Simulation summary

crystal & symmetry & system & theory & surface energy γ [J m-2] \\
\hline
CaCu2V2O8 & P21/c & (10-2) surface & DFT-r2SCAN & 0.65 \\
Ba2PrGaS5 & Ima2 & (211) surface & DFT-r2SCAN & 0.60 \\